Simulation summary

Q: What does vdW-DF-cx give for GeHg2Te3 in #36?
A: The ρ_calc is 7.50 g/cm³ and the DOS at the Fermi level is 0.11 per eV per atom.

Task: estimate the r²SCAN+rVV10 result for NaLaSe2 in R-3m.
Answer: ρ_calc 4.74 g/cm³, energy above the lowest-energy combination of other phases -44 meV/atom and atomization energy per atom 4.70 eV/atom

Q: What does r2SCAN give for CaRhGeH in P4/nmm?
A: The ρ_calc is 5.40 g/cm³, the atomization energy per atom is 3.92 eV/atom and the DOS at the Fermi level is 0.275 per eV per atom.

Task: estimate the r2SCAN result for pyrochlore lanthanum stannate.
Answer: ρ_calc 6.75 g/cm³, energy above the lowest-energy combination of other phases -120 meV/atom and atomization energy per atom 5.93 eV/atom

Task: estimate the r2SCAN result for BeI4Na2 in #62.
Answer: ρ_calc 3.71 g/cm³, energy above the lowest-energy combination of other phases 8 meV/atom and atomization energy per atom 2.69 eV/atom

Q: What does r2SCAN give for stishovite (silicon(IV) oxide) in #136?
A: The ρ_calc is 4.27 g/cm³, the energy above the lowest-energy combination of other phases is 143 meV/atom and the atomization energy per atom is 6.33 eV/atom.
As measured, it has a density of 4.285 g/cm³ (stishovite, 296 K, X-ray diffraction) and a cohesive energy of 1809.7 kJ/mol, or 6.252 eV per atom (stishovite, 298 K, enthalpy of atomisation from thermochemical data).

Q: What does r²SCAN+D4 give for MoS6W2 in #8?
A: The ρ_calc is 6.65 g/cm³ and the energy above the lowest-energy combination of other phases is -2 meV/atom.

Q: What does r²SCAN+U give for Co3NiO6 in #146?
A: The ρ_calc is 6.34 g/cm³ and the energy above the lowest-energy combination of other phases is 68 meV/atom.

Q: What does r2SCAN give for Ge4K2O7 in #166?
A: The ρ_calc is 3.59 g/cm³, the energy above the lowest-energy combination of other phases is 41 meV/atom and the atomization energy per atom is 4.61 eV/atom.

Task: estimate the r²SCAN+rVV10 result for ClGeSbTe2 in #160.
Answer: ρ_calc 5.50 g/cm³, energy above the lowest-energy combination of other phases 52 meV/atom and atomization energy per atom 2.95 eV/atom

Q: What does r²SCAN+rVV10 give for I4PbSr in #26?
A: The ρ_calc is 5.85 g/cm³, the energy above the lowest-energy combination of other phases is 35 meV/atom and the atomization energy per atom is 3.11 eV/atom.

Q: What does r2SCAN give for Ge3Rh4Te5 in #146?
A: The ρ_calc is 8.50 g/cm³, the energy above the lowest-energy combination of other phases is 114 meV/atom, the atomization energy per atom is 4.12 eV/atom and the DOS at the Fermi level is 0.15 per eV per atom.

Task: estimate the r²SCAN+rVV10 result for oxygen difluoride in #41 (nonmagnetic calculation).
Answer: ρ_calc 2.16 g/cm³ and atomization energy per atom 1.56 eV/atom

Q: What does r²SCAN+rVV10 give for As2K2Si in #72?
A: The ρ_calc is 2.94 g/cm³ and the atomization energy per atom is 3.14 eV/atom.

Q: What does r²SCAN+rVV10 give for NHF6 in I-4m2?
A: The ρ_calc is 1.81 g/cm³ and the atomization energy per atom is 2.28 eV/atom.

Task: estimate the r2SCAN result for BaI3Na in #62.
Answer: ρ_calc 4.42 g/cm³, energy above the lowest-energy combination of other phases 7 meV/atom and atomization energy per atom 3.22 eV/atom